Calculated properties

* HgCd7Te8 (F-43m): strained cells' stresses (r2SCAN+rVV10) longitudinal elastic constant supplied to AMSET 61 GPa
* LiTlTe2 (#122), temperature: 600, bands: hse06, carriers: holes, doping: 19: strained cells' stresses (r2SCAN) longitudinal elastic constant supplied to AMSET 36 GPa